Computed values

Crystal & System & Theory & Remark & Ionization rate constant K$_{iz}$ for Maxwellian electrons at T$_{e}$ = 2 eV [m³/s] & Ionization rate constant K$_{iz}$ for Maxwellian electrons at T$_{e}$ = 3 eV [m³/s] & Ionization rate constant K$_{iz}$ for Maxwellian electrons at T$_{e}$ = 5 eV [m³/s] & Ionization rate constant K$_{iz}$ for Maxwellian electrons at T$_{e}$ = 10 eV [m³/s] \\
\hline
gaseous SiH2(NMe2)2 & name: bis(dimethylamino)silane & binary-encounter-Bethe (BEB) theory on Hartree-Fock orbitals with an ωB97M-V threshold & not checked against measurements & 5.4e-16 & 3.9e-15 & 2.4e-14 & 1.3e-13 \\
gaseous SiF3(NMe2) & name: (dimethylamino)trifluorosilane & binary-encounter-Bethe (BEB) theory on Hartree-Fock orbitals with an ωB97M-V threshold & not checked against measurements & 1.5e-16 & 1.3e-15 & 9.3e-15 & 5.9e-14 \\